Calculated properties

amorphous HfO2 with 6.7 F per nm², O atom (in ClMoO2; bonded to Mo, and to Hf of the surface; one of 2 alike) of reacted MoO2Cl2 (split into ClMoO2 (on Hf and O) and Cl (on Hf)), coverage 0.84 per nm² by HSE06 ΔSCF on r2SCAN+rVV10 geometries (remark: its lab check passed, but had no case like this; one small patch, and a learned potential made the glass; the surface is metastable, as it has a lower form; other products may be lower) => oxygen 1s ionisation energy referred to the adsorbate-free surface's vacuum level after calibration against a single measured line 537.17 eV, E$_B$(O 1s) − E$_B$(substrate O 1s) 1.55 eV
amorphous layers of HfO$_2$ and SiO$_2$ between TiN(001) contacts with 1.7 × 10¹⁴ cm⁻² of additional oxygen, O atom (bonded to 4 Hf at 2.08 to 2.49 Å; 3.6 Å from the defect's centre; 4.1 Å into the amorphous HfO2 from the electrode's outer plane) at interstitial N (2.1 Å into the amorphous HfO2 from the electrode's outer plane) in a stack by PBEsol ΔSCF on r2SCAN geometries (remark: atoms' shifts narrowly missed their lab check; one small model of the interface; includes a wider rearrangement of the stack; the oxide's binding energies are probably too high) => O 1s core-level binding energy referenced to E$_F$ and calibrated against one experimental peak 530.91 eV
monoclinic HfO$_2$(001) sandwiched between TiN(111) electrodes, O atom (bonded to 4 Hf at 2.09 to 2.24 Å; 4.1 Å into the monoclinic HfO2(001) from the electrode's outer plane) in a stack by PBEsol ΔSCF on r2SCAN geometries (remark: atoms' shifts narrowly missed their lab check; one small model of the interface; the oxide's binding energies are probably too high) => O 1s core-level binding energy referenced to E$_F$ and calibrated against one experimental peak 531.90 eV
clean amorphous InGaZnO$_4$ surface, surface O atom (bonded to Ga, and to C of the adsorbate; 0.2 Å below the adsorbate-free surface's top heavy atom) beside intact adsorbed CF2, at a coverage of 0.86/nm² by r2SCAN ΔSCF on r2SCAN+rVV10 geometries (remark: its lab check passed, but had no case like this; one small patch, and a learned potential made the glass; at best metastable, as a reacted form is lower; a bond of the surface opens) => oxygen 1s ionisation energy referred to the adsorbate-free surface's vacuum level after calibration against a single measured line 537.36 eV, E$_B$(O 1s) − E$_B$(substrate O 1s) 1.32 eV, O 1s CLS in the initial-state approximation, relative to the substrate peak 0.24 eV, final-state contribution to the O 1s core-level shift relative to the substrate peak 1.08 eV
Ru(0001) with one fcc-bound H atom per top-layer Ru atom, O atom (in C4H9O; bonded to C, and to 3 Ru of the surface) of reacted butanal (turned into C4H9O (with H from the slab, on Ru)), at a coverage of 0.99/nm² by r2SCAN ΔSCF on r2SCAN+rVV10 geometries (remark: its lab check passed, but had no case like this; other products may be lower) => O 1s core-level binding energy relative to E$_F$ (calibrated against one experimental peak) 531.21 eV
F–Si(100)(2×1) with one Si–F bond per dimer atom, O atom (in CO; bonded to C) of reacted CO (inserted into a surface Si-Si bond), at a coverage of 0.85/nm² by r2SCAN ΔSCF on r2SCAN+rVV10 geometries (remark: other products may be lower; less sure, as electrons probably drifted into a level that the hole pulls down) => oxygen 1s ionisation energy referred to the adsorbate-free surface's vacuum level after calibration against a single measured line 536.98 eV
Ti$_3$AlC(001)–amorphous HfO$_2$–Ti$_3$AlC(001) junction, O atom (bonded to 4 Hf at 2.09 to 2.55 Å and 1 Ti at 2.42 Å; 2.4 Å into the amorphous HfO2 from the electrode's outer plane) in a stack by PBEsol ΔSCF on r2SCAN geometries (remark: atoms' shifts narrowly missed their lab check; one small model of the interface; the stack's own moments are left out; the oxide's binding energies are probably too high) => O 1s core-level binding energy referenced to E$_F$ and calibrated against one experimental peak 532.23 eV
α-cristobalite SiO2(101) with 4.9 single silanols per nm², surface O atom (bonded to Si, and to Mo of the adsorbate; 0.4 Å below the adsorbate-free surface's top heavy atom) beside the adsorbed product of the step O-MoCl4* + AlHMe2 → O-MoHCl3* + AlMe2Cl (earlier: MoCl5 binds at O-H and loses Cl as HCl), coverage 0.61 per nm² by r2SCAN ΔSCF on r2SCAN+rVV10 geometries (remark: its lab check passed, but had no case like this; the product may have lower forms) => oxygen 1s ionisation energy referred to the adsorbate-free surface's vacuum level after calibration against a single measured line 538.58 eV, E$_B$(O 1s) − E$_B$(substrate O 1s) 0.61 eV, O 1s CLS in the initial-state approximation, relative to the substrate peak 1.77 eV, final-state contribution to the O 1s core-level shift relative to the substrate peak -1.16 eV